Simulation summary

Task: estimate the BEEF-vdW result for a substitutional Hf impurity at the Zr site (Hf_Zr) (8-fold site) in ZrNiCuAl in No. 187 (1 out of 8) (remark: doubtful: it includes the strain energy of another functional's geometry).
Answer: substitution energy E_sub 0.07 eV